## an O dangling bond (backed by one Ge) with added H near the interface of GeO2 on Ge(111), 5.3 Å into the amorphous GeO2 from interface 2
DFT-r2SCAN results
remark: one site in one model; shallow levels aren't counted; a lower structure may be missing
stable charge state throughout the Ge band gap: 0.00 e

## O vacancy close to the Ge(001)/Al2O3 interface, in amorphous Al2O3, 0.4 Å from interface 1, where the upper (001) face of Ge meets Al2O3
HISS results
remark: one site in one model; shallow levels aren't counted
stable charge state throughout the Ge band gap: 0.00 e